crystal & space group & theory & magnetic moment [μB per atom] \\
\hline
Sc2Rh5BeB2 & #127 & PBE & 0.00 \\
Sc3Pt5 & #65 & PBE & 0.00 \\
ThNi2P2 & Pnma & r²SCAN & 0.00 \\
Li5Sc2Nb2C3 & #164 & r²SCAN & 0.06 \\
RbAl(SeO4)2 & #12 & r²SCAN & 0.00 \\
GdCu2Si2 & #139 & PBE & 0.00 \\
barium hexachloroplatinate (BaPtCl6) & #216 & r²SCAN & 0.00 \\
TlSbO3 & P-31m & r2SCAN+rVV10 & 0.00 \\
Co2Rh2Pt & P41212 & r²SCAN & 1.28 \\
WMoNi6 & #123 & r²SCAN & 0.00 \\
YGa2Ge2 & #166 & r²SCAN & 0.00 \\
Ba3Nb2O8 & #5 & r²SCAN & 0.00 \\
tetragonal double perovskite Cs2AgAuCl6 & - & r2SCAN+rVV10 & 0.00 \\
CsSr2ReO6 & #11 & r²SCAN & 0.00 \\
HfCoH6 & #216 & r²SCAN & 0.00 \\
barium azide (Ba(N3)2) & #11 & r2SCAN+rVV10 & 0.00 \\